Formula & Symmetry & Method & Formation enthalpy [eV/atom] & experiment \\
\hline
GeS2 & Pmc21, No. 26 & r2SCAN+rVV10 & -0.4 & GeS2 (phase not stated): formation enthalpy = -125.4 kJ/mol (298 K) \\
AlCr4SiB4 & P2/m, No. 10 & DFT (r2SCAN) & -0.4 & - \\
MnIr2Si & I4/mmm, No. 139 & DFT (r2SCAN) & -0.5 & - \\
W4Re3CN2 & P-6m2 & DFT (r2SCAN) & -0.2 & - \\
Na6WNiAs4 & I222 & r2SCAN+rVV10 & -0.4 & - \\
Mg3SrBaF10 & P21/c, No. 14 & DFT (r2SCAN) & -4.0 & - \\
Sc3Gd5O12 & P21/c, No. 14 & DFT (r2SCAN) & -3.7 & - \\
BeYSi & I41md, No. 109 & DFT (r2SCAN) & -0.7 & - \\
Fe3Se & P4/nmm, No. 129 & DFT (r2SCAN) & -0.1 & - \\
MoTe & P63/m, No. 176 & DFT (r2SCAN) & -0.3 & - \\
IrTe2 & Pnnm, No. 58 & vdW-DF-cx & -0.2 & - \\
TiCo3O8 & P21/c, No. 14 & r2SCANh & -1.6 & - \\
InAg3Mg2 & P-3m1, No. 164 & DFT (r2SCAN) & -0.2 & - \\
TlCs3SiTe4 & P-43n, No. 218 & r2SCAN+rVV10 & -0.8 & - \\
Ti2Nb2In & R-3m & DFT (r2SCAN) & -0.1 & - \\
Tl4BaS7 & Pmn21 & r2SCAN+rVV10 & -0.6 & - \\
LaBr2 & I4/mmm, No. 139 & rev-vdW-DF2 & -1.9 & - \\
Tc2TiTe & Fm-3m, No. 225 & DFT (r2SCAN) & -0.3 & - \\
Mg13Ni10O24 & P-1 & r2SCAN+U & -2.2 & - \\
Cu2Zn3Se5 & R3m & DFT (r2SCAN) & -0.6 & - \\
Th3Ge2 & P4/mbm & DFT (r2SCAN) & -0.7 & - \\
AlZnON & Pna21, No. 33 & r2SCANh & -1.7 & - \\
Hg6Pr & P4/mmm, No. 123 & DFT (r2SCAN) & -0.3 & - \\
Zn8BeAs6 & Cmm2, No. 35 & DFT (r2SCAN) & -0.2 & - \\